1. As2S9 (space group R32): r²SCAN+rVV10 cell volume per atom 31.3 Å^3/atom